Computed values

compound, symmetry, theory, density of states within about 0.4 eV of the Fermi energy [states/eV per atom], G_VRH [GPa], modulus of elasticity (Hill average) [GPa], highest Γ-point phonon frequency of the simulation cell [1/cm], isotropic Poisson ratio (VRH)
Ni₃Se₄O₂, #146, DFT-LDA, 0.633, 12.77, 36.84, 702.4, 0.443